DFT results

r2SCAN+rVV10 run on I6K2Se (I4/m, #87) finished: average partial charge on potassium by Bader partitioning = 0.86 e, average partial charge on selenium by Bader partitioning = 0.36 e, average partial charge on iodine by Bader partitioning = -0.35 e
r2SCAN meta-GGA run on ZnAl (P4/nmm) finished: Vzz(Zn) = -0.95 ×10²¹ V/m², asymmetry parameter of the electric field gradient at Zn = 0.00, abs(CQ) for Zn = 2.81 MHz, frequency of the uppermost Zn NQR line = 0.844 MHz, Vzz(Al) = 0.42 ×10²¹ V/m², asymmetry parameter of the electric field gradient at Al = 0.00
r2SCAN meta-GGA run on O7Tl3W (Cmcm, #63) finished: mean atomic volume = 13.9 Å³ per atom
r2SCAN+U run on K2WF6 (C2/m) finished: me* = 13.00 m₀